[PBE] SbAgSn2Al2 (P-6m2): lattice constant a = 4.981 Å, lattice constant c = 6.438 Å, density = 6.254 g/cm³, mean distance to the nearest neighbour = 2.920 Å, shortest distance from Sb to its first shell of neighbours = 2.876 Å, longest distance from Sb to its first shell of neighbours = 3.348 Å
[LDA] intermetallic ReFe9 (P-6m2): volume = 10 Å³/atom
[MACE-MPA-0 (machine-learned potential)] CdI2 (cadmium(II) iodide), two-dimensional (2D) nanosheet: lowest optical phonon at the zone centre (negative if imaginary) = 44.04 cm⁻¹
[LDA] Fe2AlO4 spinel (Fd-3m): density of states within about 0.4 eV of the Fermi level = 0.391 states/eV per atom, spin polarisation near the Fermi level = -82.81 %, largest spin moment on one atom = 3.927 μB
[PBE] CoIrNiAl (Pmmm) (remark: doubtful: it includes the strain energy of another functional's geometry): formation energy = -0.3 eV/atom
[PBEsol] La2SbBi (R-3m): volume = 34 Å³/atom
[PBE] HgZnSSe (P3m1), under biaxial strain of -4.5% in the (0001) plane, other dimensions fixed: theoretical band gap = 0.0 eV
[PET-OMat-S (machine-learned potential)] ordered Zr0.5Ti0.5S2 (P-4m2): volume = 20 Å³/atom